Compound; Symmetry; Case; Functional; Remark; Result
Sr2Mn3As2O2; I-4m2; fixed Ba2Mn3As2O2 cell; PBEsol; -; lowest optical phonon at the zone centre (negative if imaginary) 64.88 cm⁻¹
Al3GaSb4; P-43m; -; LDA; doubtful: it includes the strain energy of another functional's geometry; energy of mixing from GaSb and AlSb in the F-43m structure 3.764 meV/atom